{"compound": "RhZn13", "space_group": "C2/m", "method": "vdW-DF-cx", "calculated band gap [eV]": 0.00}
{"compound": "AlFe2Nb", "space_group": "P4/mmm", "method": "HSE06 hybrid DFT", "D(E) averaged from about 0.2 eV below to about 0.2 eV above E_F [states/eV per atom]": 0.136, "VRH shear modulus G [GPa]": 149.3, "Young's modulus E in the Hill approximation [GPa]": 364.1, "elastic tensor component C11 [GPa]": 423.6, "elastic tensor component C12 [GPa]": 131.7, "elastic tensor component C13 [GPa]": 103.4}
{"compound": "InNaO2", "space_group": "R-3m", "system": "-2.4% uniaxial strain along [1-100], other dimensions held", "lab value": "unstrained InNaO2 (R-3m): band gap = 3.9 eV (powder)", "method": "TPSS", "calculated min. direct gap [eV]": 2.327}
{"compound": "CdCo3Ca2", "space_group": "R-3m", "method": "DFT (PBEsol)", "longitudinal sound speed in the polycrystalline material [km s⁻¹]": 4.642, "polycrystalline transverse sound velocity [km s⁻¹]": 2.389, "Debye temperature Θ_D from the average sound velocity [K]": 310.6}
{"compound": "Ni3Co2", "space_group": "I4/mmm", "method": "WC", "D(E) averaged from about 0.2 eV below to about 0.2 eV above E_F [states/eV per atom]": 0.984, "spin polarization near E_F [%]": -70.16, "maximum atom-resolved spin moment [μB]": 1.765}
{"compound": "GaNiRhMn", "space_group": "Pmmm", "method": "DFT (PBEsol)", "bulk modulus [GPa]": 192}
{"compound": "Al3Ni3PtCo", "space_group": "P4mm", "method": "DFT-LDA", "formation energy from the elements [eV per atom]": -0.57}
{"compound": "InAg2BaSe4", "space_group": "I-42m", "method": "r2SCAN meta-GGA", "a-axis length [angstrom]": 7.274, "unit-cell edge length c [angstrom]": 8.289, "density [g/cm^3]": 5.934, "average nearest-neighbor distance ⟨d_NN⟩ [angstrom]": 2.718}
{"compound": "Co2Cr2C", "space_group": "R-3m", "method": "r2SCAN meta-GGA", "magnetic moment per atom [Bohr magnetons per atom]": 1.08}
{"compound": "Mg7S5SeTe", "space_group": "R3m", "method": "DFT (PBEsol)", "m_h* (harmonic average over directions) [mₑ]": 0.450}
{"compound": "Pd6MnV", "space_group": "P4/mmm", "method": "MACE-MPA-0 (machine-learned potential)", "remark": "without LO-TO splitting", "maximum zone-center phonon frequency (no LO-TO splitting) [1/cm]": 209}
{"compound": "NbTaCr2C4", "space_group": "P2/m", "method": "r2SCAN meta-GGA", "a-axis length [angstrom]": 5.172, "b lattice parameter [angstrom]": 3.116, "unit-cell edge length c [angstrom]": 5.397, "density [g/cm^3]": 8.674, "average nearest-neighbor distance ⟨d_NN⟩ [angstrom]": 2.152}
{"compound": "Ni5Cu5Co2", "space_group": "C2/m", "system": "+1.5% biaxial strain in the (001) plane", "method": "PET-OMat-S (machine-learned potential)", "E_strained − E_unstrained [meV atom⁻¹]": 2.767, "mean biaxial stress (tension positive) [GPa]": 2.529}
{"compound": "PdS6Br2", "space_group": "P-1", "system": "-0.5% uniaxial strain along [001]", "method": "SOGGA11-X", "calculated band gap [eV]": 4.02}
{"compound": "Sn2NiMgO6", "space_group": "R3", "system": "spins ferromagnetic", "method": "r2SCAN meta-GGA", "maximum atom-resolved spin moment [μB]": 1.693}
{"compound": "AlSiO3", "space_group": "P-31m", "system": "-2% uniaxial strain along [1-100]", "method": "DFT (PBEsol)", "electron effective mass [mₑ]": 1.14}
{"compound": "Sr2SeI2", "space_group": "P-3m1", "system": "on the lattice of Sr2TeI2", "method": "rev-vdW-DF2", "energy at which optical absorption first reaches 10 per micrometre [eV]": 3.555, "589 nm reflectivity [%]": 14.59, "real part of the complex refractive index at 589 nm": 2.236, "k at 589 nm": 0.000, "real part of the complex refractive index at 193 nm": 1.991, "k at 193 nm": 1.608}
{"compound": "MnNa2F6", "space_group": "P-31m", "system": "spins alternating (10-10) planes", "method": "r²SCANh", "magnetic moment per atom [Bohr magnetons per atom]": 0.00}
{"compound": "TaRh2Al5", "space_group": "Cm", "method": "r²SCAN+SOC", "remark": "doubtful: it includes the strain energy of another functional's geometry", "formation energy from the elements [eV per atom]": -0.52}
{"compound": "Al3Ga4NAs6", "space_group": "R3m", "method": "HSE06 hybrid DFT", "calculated min. direct gap [eV]": 0.502}
{"compound": "Nb2MoAl", "space_group": "Fm-3m", "method": "r2SCAN meta-GGA", "a-axis length [angstrom]": 6.452, "density [g/cm^3]": 7.635, "average nearest-neighbor distance ⟨d_NN⟩ [angstrom]": 2.794}
{"compound": "Na3CrH6", "space_group": "C2/m", "system": "-1.5% biaxial strain in the (001) plane, other dimensions held", "method": "r2SCAN meta-GGA", "maximum atom-resolved spin moment [μB]": 2.973, "median optical transition energy [eV]": 6.835, "E_strained − E_unstrained [meV atom⁻¹]": 1.450, "mean biaxial stress (tension positive) [GPa]": -1.321}
{"compound": "SnHf4S3Se7", "space_group": "P3m1", "method": "r²SCAN+D3(BJ)", "formation energy from the elements [eV per atom]": -1.41}
{"compound": "SnHgSTe", "space_group": "P4/mmm", "system": "on the lattice of PbSnSTe", "method": "r2SCAN meta-GGA", "D(E) averaged from about 0.2 eV below to about 0.2 eV above E_F [states/eV per atom]": 0.285, "mean Fermi velocity ⟨v_F⟩ [10⁵ m/s]": 7.420}